First-principles data

crystal, space group, system, functional, remark, CBM depth below vacuum [eV]
Ba2CN2I2, C2/m, "(010) surface, 4.7 Å film", HSE06, -, 1.8
Pb₃SnS₃Se (112̄0) surface, No. 160, 10.4 Å thick film, SG4, doubtful: the cell's symmetry or starting geometry may have kept it from a lower structure, 3.6
GeSiN₂O (010) surface, No. 9, 8.5 Å thick film, r2SCAN, -, 4.0
GaAlBi2, I-42d, "(110) surface, 9.0 Å film", MS-B86bl, -, 3.7
Cu₂CrSe₄, -, nanosheet, SCAN+rVV10, -, 4.8
HfTiNi₂Si₂ (112̄0) surface, No. 160, 9.9 Å thick film, r2SCAN, -, 4.1
Be3ZnCd2Se3Te3, P31m, "(10-10) surface, 6.1 Å film", PBEsol+D3(BJ), -, 3.5
In₂PAs (110) surface, No. 31, 8.2 Å thick film, rev-vdW-DF2, -, 4.2